Simulation summary

SCAN run on GeSb2Te4 (GST124), freestanding sheet finished: ionization energy = 5.01 eV
PBE run on Hf3ZrO8 (C222, no. 21) (remark: doubtful: it includes the strain energy of another functional's geometry) finished: formation energy = -3.45 eV per atom
PBEsol run on AlBN2 (P-4m2), +2% biaxial strain in the (110) plane, other dimensions held finished: hole conductivity effective mass (directional harmonic mean) = 0.681 m_0, strain energy = 11.91 meV atom⁻¹, average in-plane stress (tensile positive) = 11.68 GPa
WC run on Re2V2TaSc (Imm2, no. 44), under an applied pressure of 4 GPa finished: N(E) within ~0.2 eV of EF = 0.458 states/eV per atom